DFT results

Nb5AlSn2 [I4/mcm, #140], (1 0 1)-oriented surface, d_slab = 9.2 Å by r²SCAN → surface formation energy 1.9 J m⁻²
CrNi5 [P-62m, #189], (10-10)-oriented surface, d_slab = 3.7 Å by PBEsol → surface formation energy 2.8 J m⁻²
Mg5Cu [P-62m], (10-10) surface, 13.8 Å film by rVV10 (remark: doubtful: it includes the strain energy of another functional's geometry) → surface formation energy 0.9 J m⁻²
AlVO4 [C2/m, #12], (0 0 1)-oriented surface, d_slab = 12.1 Å by BEEF-vdW (remark: doubtful: it includes the strain energy of another functional's geometry) → surface formation energy 0.4 J m⁻²
Ti4SiC2As [P-6m2], (11-20) surface, 4.6 Å film by SevenNet-l3i5 (machine-learned potential) → surface formation energy 2.2 J m⁻²
Ba2MgO3 [C2/c, #15], (0 0 1)-oriented surface, d_slab = 6.2 Å by SG4 (remark: doubtful: it includes the strain energy of another functional's geometry) → surface formation energy 0.7 J m⁻²
ordered Hg0.6Zn0.4Te [Imm2, #44], (1 0 0)-oriented surface, d_slab = 8.9 Å by LDA (remark: doubtful: it includes the strain energy of another functional's geometry) → surface formation energy 0.3 J m⁻²
Ti3Zn2O [P4_132, #213], (0 0 1)-oriented surface, d_slab = 6.7 Å by WC (remark: doubtful: it includes the strain energy of another functional's geometry) → surface formation energy 2.5 J m⁻²
Ru2Rh3Pt4 [C2/m], (100) surface, 16.4 Å film by optB88-vdW (remark: doubtful: it includes the strain energy of another functional's geometry) → surface formation energy 3.0 J m⁻²
YTaN2 [Pnma, #62], (0 1 0)-oriented surface, d_slab = 4.8 Å by PBEsol → surface formation energy 2.3 J m⁻²
Ca3PdIn3Ge2 [P-62m, #189], (10-10)-oriented surface, d_slab = 18.9 Å by GAM (remark: doubtful: it includes the strain energy of another functional's geometry) → surface formation energy 0.7 J m⁻²
Nb8Ir [Fmmm, #69], (0 1 0)-oriented surface, d_slab = 9.7 Å by r2SCAN+SOC (remark: doubtful: it includes the strain energy of another functional's geometry) → surface formation energy 2.8 J m⁻²
BaCuSi [P2_13, #198], (0 0 1)-oriented surface, d_slab = 13.1 Å by PBEsol → surface formation energy 0.9 J m⁻²
ordered Hg0.4Zn0.6S [Imm2, #44], (0 1 0)-oriented surface, d_slab = 9.9 Å by LDA (remark: doubtful: it includes the strain energy of another functional's geometry) → surface formation energy 0.4 J m⁻²
SrNiO3 [Pnma, #62], (0 0 1)-oriented surface, d_slab = 10.7 Å by r²SCAN → surface formation energy 1.0 J m⁻²
Al2Cu [P21/m], (010) surface, 5.6 Å film by r²SCAN → surface formation energy 1.1 J m⁻²